According to MS-PBEl, ReWSe2Te2 (P3m1, #156) has a net spin moment of 0.11 μB/atom. According to AM05, Sc3FeO (Pm-3m, #221) has a net spin moment of 0.24 μB/atom. At the HSE level, Ni2Ag3 (R-3m, #166) (remark: doubtful) shows a net spin moment of 0.42 μB/atom. At the LDA (VWN) level, VCo3Al2 (P4/mmm) (-1.2% uniaxial strain along [001]) shows a net spin moment of 0.28 μB/atom. According to r²SCAN, Re2FeSn3 (Cmmm, #65) has a net spin moment of 0.53 μB/atom. At the r²SCAN+rVV10 level, CoNiZn2 (P4/mmm, #123) shows a net spin moment of 0.37 μB/atom. According to r²SCAN, γ′-TiCo3 (ε_biax = -3.6% in the (111) plane, all other strains zero) (remark: doubtful) has a net spin moment of 0.68 μB/atom. At the LDA level, NiLi7 (Fm-3m, #225) (with the lattice vectors of NiAg7) shows a net spin moment of 0.00 μB/atom. At the HSE level, Ni2SiO4 (Fd-3m) (+1.5% biaxial strain in the (111) plane) shows a net spin moment of 0.57 μB/atom. According to GGA-PBEsol, Mn4Co4BiSb3 (P-43m) (on the lattice of Mn4Rh4BiSb3) has a net spin moment of 1.03 μB/atom. According to GGA-PBEsol, Ca4CoCuAg2N2 (I4/mmm) has a net spin moment of 0.11 μB/atom. At the r²SCAN+D3(BJ)-ATM level, TiPtAl2 (Fm-3m, #225) shows a net spin moment of 0.56 μB/atom. At the r²SCAN+SOC level, B19 TiAu shows a net spin moment of 0.57 μB/atom. At the HSE level, corundum-type V2O3 (R-3c) (+0.8% uniaxial strain along [0001]) shows a net spin moment of 0.80 μB/atom. At the LDA level, MoIr2CuAl4 (P4mm, #99) shows a net spin moment of 0.00 μB/atom. According to LDA, MnZn3O4 (P-43m, #215) has a net spin moment of 0.62 μB/atom.